Simulation summary

## an O vacancy with added F near the interface of amorphous SiO2 on amorphous InGaZnO4, 2.2 Å into the amorphous InGaZnO4 from interface 1
r2SCAN results
remark: one site in one model; a lower structure may be missing; not checked against measurements
Eb (positive if bound) vs. interstitial F 5.1 Å into amorphous InGaZnO4, EF at the valence band maximum of amorphous InGaZnO4: 2.16 eV